Q: What does DFT (r2SCAN) give for Gd on Ga2AsSb(001)?
A: The γ_int is -3.25 J m-2.

Task: estimate the r2SCAN with HSE06 band edges result for LaGe/Si(100).
Answer: φ_Bn 0.254 eV and φ_Bp 0.865 eV

Q: What does r2SCAN+rVV10 give for a TaN(10-10) (P-6m2)/Nb5B6(010) junction?
A: The interface separation energy is 3.66 J m-2, the d_min (film–substrate) is 2.04 Å and the work function of the film minus that of the substrate is 1.39 eV.

Task: estimate the r2SCAN+rVV10 result for P4/mbm V3B2(100) on P-4m2 Ga2AsP(100) [zincblende (110)].
Answer: d_min (film–substrate) 1.91 Å and interfacial dipole shift -0.935 eV